Computed values

rev-vdW-DF2 gives MoSeTe [P63mc] a lattice constant a of 3.418 Å and a c-axis length of 13.49 Å. PBEsol gives Ti2GeSi3 [C2] a lattice constant a of 4.815 Å, a b of 8.270 Å and a c-axis length of 4.911 Å.